DFT results

- diamond cubic silicon, Ag_Si-H_i pair, charge -1, spin 1/2, about Cs symmetry, nucleus: Si with 4 Si at 2.35 to 2.36 Å, 3.8 Å from the atom with the most spin, mean of 2 alike, the higher in axial coupling's size of 2 such: HSE06 (remark: not fully relaxed) integrated spin magnetization in the atom's Voronoi volume 0.015 electrons, atomic s spin population ρs (PAW sphere) 0.001 electrons, p contribution to the site's PAW-sphere spin magnetisation 0.006 electrons
- bixbyite yttria, V_Y center, charge +1, spin 1, on the Y site with 6 O at a mean 2.28 Å, about C1 symmetry, nucleus: Y with 6 O at 2.21 to 2.33 Å, 2.28 Å from the atom with the most spin: DD-PBE0 on HSE06 geometries (remark: the state is in doubt) integrated spin magnetization in the atom's Voronoi volume -0.009 electrons
- zincblende gallium(III) phosphide (F-43m, No. 216), V_Ga center, charge -2, spin 1/2, about C3v symmetry, nucleus: Ga with 4 P at 2.33 to 2.40 Å, 5.8 Å from the atom with the most spin, mean of 3 alike: r²SCAN on HSE06 geometries integrated spin magnetization in the atom's Voronoi volume 0.011 electrons
- diamond-cubic germanium (Fd-3m, No. 227), V_Ge-V_Ge pair, at the measured lattice, charge -2, spin 1, about C2h symmetry, nucleus: Ge with 4 Ge at 2.45 to 2.46 Å, 6.19 Å from the atom with the most spin, mean of 4 alike: r²SCAN on HSE06 geometries (remark: the ground state is unsure; probably depends on the cell's size) integrated spin magnetization in the atom's Voronoi volume 0.016 electrons
- 4H-silicon carbide, As_Si-V_Si pair, 4H polytype, charge -2, spin 1/2, on the quasi-cubic site of Si and the quasi-cubic site of Si, about C1 symmetry, nucleus: Si with 4 C at 1.84 to 1.90 Å, 1.84 Å from the atom with the most spin: DD-PBE0 on HSE06 geometries integrated spin magnetization in the atom's Voronoi volume 0.014 electrons
- β-silicon nitride, P_Si-P_Si pair, charge -1, spin 1/2, about C1 symmetry, nucleus: Si with 4 N at 1.73 to 1.75 Å, 2.88 Å from the atom with the most spin: DD-PBE0 on HSE06 geometries (remark: this charge is never the stable one) integrated spin magnetization in the atom's Voronoi volume 0.016 electrons
- monoclinic hafnia, Ta_i center, charge +2, spin 1/2, about C1 symmetry, nucleus: Hf with 7 O at 2.05 to 2.25 Å, 3.83 Å from the atom with the most spin: DD-PBE0 on HSE06 geometries integrated spin magnetization in the atom's Voronoi volume 0.002 electrons
- low quartz (silicon dioxide), C_O-N_O pair, charge 0, spin 1/2, about C1 symmetry, nucleus: Si with 3 O at 1.61 to 1.63 Å and 1 N at 1.76 Å, 2.94 Å from the atom with the most spin: HSE06 integrated spin magnetization in the atom's Voronoi volume 0.015 electrons, atomic s spin population ρs (PAW sphere) 0.001 electrons, p contribution to the site's PAW-sphere spin magnetisation 0.004 electrons, d-orbital spin population in the atom's PAW sphere 0.005 electrons
- zincblende gallium(III) arsenide (F-43m, No. 216), F_As center, charge +1, spin 1/2, about Cs symmetry, nucleus: As with 4 Ga at 2.45 Å, 6.19 Å from the atom with the most spin, mean of 2 alike: PBEsol on HSE06 geometries (remark: this charge is never the stable one) integrated spin magnetization in the atom's Voronoi volume 0.017 electrons
- m-zirconium dioxide, Cu_Zr center, charge 0, spin 1/2, about C1 symmetry, nucleus: Zr with 7 O at 2.05 to 2.28 Å, 2.11 Å from the atom with the most spin: DD-PBE0 on HSE06 geometries integrated spin magnetization in the atom's Voronoi volume -0.009 electrons
- sinoite (disilicon dinitride oxide), Ti_Si center, charge -2, spin 1, about C1 symmetry, nucleus: Si with 3 N at 1.64 to 1.75 Å and 1 O at 1.65 Å, 3.13 Å from the atom with the most spin: DD-PBE0 on HSE06 geometries (remark: this charge is never the stable one; the ground state is unsure) integrated spin magnetization in the atom's Voronoi volume 0.015 electrons
- rutile SnO2 (P42/mnm), Al on Sn's site next to a vacancy of O, charge +2, spin 1/2, about Cs symmetry, nucleus: Sn with 6 O at 2.04 to 2.10 Å, 4.91 Å from the atom with the most spin, mean of 2 alike: HSE06 integrated spin magnetization in the atom's Voronoi volume 0.000 electrons
- zincblende SiGe, C_i center, an ordered alloy, charge +1, spin 1/2, about C2v symmetry, nucleus: Si with 4 Ge at 2.38 to 2.40 Å, 5.39 Å from the atom with the most spin, mean of 4 alike: DD-PBE0 on HSE06 geometries (remark: sensitive to the k-mesh) integrated spin magnetization in the atom's Voronoi volume 0.013 electrons
- InGaZnO4 (P2/m), Mg on Zn's site next to interstitial F, Ga and Zn ordered in rows, charge 0, spin 1/2, about C1 symmetry, nucleus: Ga with 5 O at 1.88 to 2.12 Å, 3.55 Å from the atom with the most spin: HSE06 (remark: a lower, rearranged state exists) integrated spin magnetization in the atom's Voronoi volume 0.001 electrons, atomic s spin population ρs (PAW sphere) -0.002 electrons, d-orbital spin population in the atom's PAW sphere 0.003 electrons